Computed values

formula  case  method  remark  integrated s spin density within the atom's PAW sphere [electrons]  spin-up minus spin-down p occupancy of the atom's PAW sphere [electrons]
non-crystalline InGaZnO4 formed by cooling at 270 kelvin per picosecond  O atom (neighbours Ga at 1.86 Å (which has 4 O), Zn at 2.06 Å (5 O), Zn at 2.13 Å (4 O), Zn at 2.15 Å (4 O); 2.4 Å from the defect) at interstitial H (charge 0; as H on metal; nearest metals Zn at 1.7 Å, Zn at 1.7 Å, Zn at 2.6 Å, Zn at 2.7 Å and Zn at 3.0 Å)  HSE06 on r2SCAN geometries  a learned potential made the glass; this form is never the stable one in HSE06  0.005  0.075